| compound | space group | method | result |
|---|---|---|---|
| Y5In2Bi2 | Cmce | r2SCAN+rVV10 | average net Bader charge per Y atom 1.55 e; average net Bader charge per In atom -2.04 e; average net Bader charge per Bi atom -1.84 e |
| Co1 Ir1 | Pmmn | r2SCAN | average net Bader charge per Co atom 0.36 e; average net Bader charge per Ir atom -0.36 e |
| As1 Hf4 Ir1 | P4/mcc | r2SCAN | average net Bader charge per Hf atom 0.98 e; average net Bader charge per Ir atom -2.33 e; average net Bader charge per As atom -1.58 e |
| Al1 Pd1 Sc1 Zn1 | F-43m | r2SCAN | average net Bader charge per Sc atom 1.52 e; average net Bader charge per Pd atom -1.78 e; average net Bader charge per Zn atom -0.68 e; average net Bader charge per Al atom 0.93 e |
| B1 Pt2 | Fddd | r2SCAN | average net Bader charge per Pt atom -0.24 e; average net Bader charge per B atom 0.48 e |
| Au1 Cl2 Rb1 | R-3m | r2SCAN+rVV10 | average net Bader charge per Rb atom 0.88 e; average net Bader charge per Au atom 0.28 e; average net Bader charge per Cl atom -0.58 e |
| Cs2GeOS2 | C2/m | r2SCAN+rVV10 | average net Bader charge per Cs atom 0.82 e; average net Bader charge per Ge atom 1.82 e; average net Bader charge per O atom -1.30 e; average net Bader charge per S atom -1.08 e |
| Cl5 Li1 Rb2 Sr1 | Cmc21 | r2SCAN+rVV10 | average net Bader charge per Rb atom 0.86 e; average net Bader charge per Li atom 0.90 e; average net Bader charge per Sr atom 1.62 e; average net Bader charge per Cl atom -0.85 e |